| crystal | symmetry | case | functional | defect formation enthalpy ΔH_f [eV] |
|---|---|---|---|---|
| monoclinic hafnium tin sulfide (HfSn3S8) | Pm | neutral tin monovacancy (site 1 of 3), 24-site supercell, all Δμ = 0 relative to the elemental phases | MACE-MPA-0+D3(BJ) (machine-learned potential) | 4.24 |